gaseous TeCl(NEt2)⁻, doublet, anion of: chloro(diethylamido)tellurium / ωB97X-D3(BJ) / Hirshfeld charge on the Te atom: -0.04 e / Hirshfeld charge on the Cl atom: -0.63 e / Hirshfeld charge on the diethylamido ligand: -0.33 e / Hirshfeld spin population on the Te atom: 0.69 / Hirshfeld spin population on the Cl atom: 0.08 / Hirshfeld spin population on the diethylamido ligand: 0.23